Calculated properties

* β-silicon nitride, arsenic interstitial (As_i), charge +2, 1 unpaired electron: PBEsol (remark: rough, as an atom is too loosely held to be harmonic) on-site force constant of As (softest direction) 1.7 eV/Å², on-site force constant of As (intermediate direction) 7.3 eV/Å², on-site force constant of As (stiffest direction) 7.3 eV/Å²
* α-alumina, substitutional arsenic on the aluminum site (As_Al), charge -2, As relaxed off the site: HSE06 on-site force constant of As (softest direction) 16.1 eV/Å², on-site force constant of As (intermediate direction) 21.1 eV/Å², on-site force constant of As (stiffest direction) 21.1 eV/Å²
* alpha-gallium oxide, substitutional arsenic on the gallium site (As_Ga), neutral: PBEsol on-site force constant of As (softest direction) 13.5 eV/Å², on-site force constant of As (intermediate direction) 14.6 eV/Å², on-site force constant of As (stiffest direction) 14.6 eV/Å²
* rhombohedral ZnInGaO4 (indium gallium zinc oxide) in R3m, #160, substitutional arsenic on the zinc site (As_Zn), ordered model, charge +3: HSE06 (remark: its small supercell probably lowers the symmetry) on-site force constant of As (softest direction) 40.4 eV/Å², on-site force constant of As (intermediate direction) 50.8 eV/Å², on-site force constant of As (stiffest direction) 51.0 eV/Å²
* MgO (magnesium oxide), arsenic interstitial (As_i), charge +3: PBEsol on-site force constant of As (softest direction) 27.2 eV/Å², on-site force constant of As (intermediate direction) 27.2 eV/Å², on-site force constant of As (stiffest direction) 38.6 eV/Å²
* AlSb (aluminum antimonide), substitutional arsenic on the antimony site (As_Sb), neutral: r²SCAN on-site force constant of As (in any direction) 9.0 eV/Å²
* InAs (indium arsenide): HSE06 on-site force constant of As (in any direction) 9.8 eV/Å²
* monoclinic HfO2 in P21/c, As on O's site, threefold O site, charge -1, As relaxed off the site: r²SCAN on-site force constant of As (softest direction) 10.1 eV/Å², on-site force constant of As (intermediate direction) 12.3 eV/Å², on-site force constant of As (stiffest direction) 32.7 eV/Å²